Simulation summary

When a freestanding sheet of silver(I) tricyanomethanide (space group No. 46) (2-layer-thick film) is calculated with rVV10, the calculated smallest direct gap is 3.250 eV.
When a (001)-oriented surface of BiAlO3 (space group No. 54) (film 4.9 angstroms in thickness) is calculated with GW (G0W0 from r2SCAN), the calculated smallest direct gap is 4.677 eV.
When a (11-20)-oriented surface of InBiSe2 (space group No. 160) (film 8.4 angstroms in thickness) is calculated with LAK, the calculated smallest direct gap is 1.666 eV.
We ran HSEsol on a (100)-oriented surface of CuBiS2 (space group No. 43) (film 7.6 angstroms in thickness) and found that its calculated smallest direct gap is 1.932 eV. As measured, bulk CuBiS2 (Pnma) has a band gap of 1.65 eV.